Simulation summary

HSE06 run on N on O's site near the interface of amorphous Al2O3 on β-Ga2O3(-201), 3.3 Å into the β-Ga2O3 from interface 1 (remark: one site in one model; a metastable level; an unsure charge correction; this method missed its lab check) finished: transition level above valence band of β-Ga2O3 (+4/+3) = 0.98 eV
HSE06 run on oxygen vacancy (V_O) in the vicinity of the β-Ga2O3(010)/amorphous SiO2 interface, 1.5 Å into the amorphous SiO2 from interface 1, at a site bonded to 2 Si (remark: one site in one model; a metastable level; includes a wider rearrangement of the stack; this method missed its lab check) finished: transition level above valence band of β-Ga2O3 (+2/+1) = 2.96 eV, transition level below conduction band of β-Ga2O3 (+2/+1) = 1.23 eV, transition level above valence band of amorphous SiO2 (+2/+1) = 3.44 eV, transition level below conduction band of amorphous SiO2 (+2/+1) = 4.04 eV, transition level above valence band of β-Ga2O3 (+1/0) = 0.95 eV, transition level below conduction band of β-Ga2O3 (+1/0) = 3.24 eV